DFT results

We ran PET-OMAD-S (machine-learned potential) on Ag7Cu in P4/mmm, No. 123 and found that its elastic stiffness c44 is 58.53 GPa, its Poisson's ratio (Hill) is 0.354, its isotropic aggregate VP is 3.974 km s⁻¹, its S-wave velocity of the polycrystalline material is 1.889 km s⁻¹ and its Debye characteristic temperature from elastic data is 251.2 K.

When PdNiCu in I4mm is calculated with EAM (force field), the elastic stiffness c44 is 71.53 GPa, the Poisson's ratio (Hill) is 0.352, the isotropic aggregate VP is 4.366 km s⁻¹, the S-wave velocity of the polycrystalline material is 2.085 km s⁻¹ and the Debye characteristic temperature from elastic data is 299.1 K.

We ran MACE-MPA-0 (machine-learned potential) on Ni5Ga4Al in P4/mmm and found that its elastic stiffness c44 is 82.06 GPa and its Poisson's ratio (Hill) is 0.378.

When SrCaAg2As2 in P-3m1, No. 164 is calculated with PET-OMAD-S (machine-learned potential), the elastic stiffness c44 is 27.54 GPa, the Poisson's ratio (Hill) is 0.263, the isotropic aggregate VP is 4.010 km s⁻¹, the S-wave velocity of the polycrystalline material is 2.274 km s⁻¹ and the Debye characteristic temperature from elastic data is 265.6 K.

We ran MACE-MPA-0 (machine-learned potential) on Na2GaBO4 in I-4, No. 82 and found that its elastic stiffness c44 is 72.39 GPa, its highest Γ-point phonon frequency of the simulation cell is 815.9 cm⁻¹, its Poisson's ratio (Hill) is 0.281, its isotropic aggregate VP is 6.621 km s⁻¹, its S-wave velocity of the polycrystalline material is 3.651 km s⁻¹ and its Debye characteristic temperature from elastic data is 543.2 K.

We ran SevenNet-0 (machine-learned potential) on LiFeSnPbO6 in R3, No. 146 and found that its elastic stiffness c44 is 46.72 GPa, its highest Γ-point phonon frequency of the simulation cell is 561.0 cm⁻¹, its Poisson's ratio (Hill) is 0.278, its isotropic aggregate VP is 4.873 km s⁻¹, its S-wave velocity of the polycrystalline material is 2.703 km s⁻¹ and its Debye characteristic temperature from elastic data is 390.0 K.

When Cs2K2ZnBi2 in R-3m, No. 166 is calculated with SevenNet-0 (machine-learned potential), the elastic stiffness c44 is 0.64 GPa, the highest Γ-point phonon frequency of the simulation cell is 214.7 cm⁻¹, the Poisson's ratio (Hill) is 0.356, the isotropic aggregate VP is 1.586 km s⁻¹, the S-wave velocity of the polycrystalline material is 0.750 km s⁻¹ and the Debye characteristic temperature from elastic data is 66.82 K.

When theta-TaN in P-6m2, No. 187 is calculated with PET-MAD-S 1.6 (machine-learned potential), the elastic stiffness c44 is 203.2 GPa, the Poisson's ratio (Hill) is 0.168, the isotropic aggregate VP is 6.059 km s⁻¹, the S-wave velocity of the polycrystalline material is 3.827 km s⁻¹ and the Debye characteristic temperature from elastic data is 568.2 K.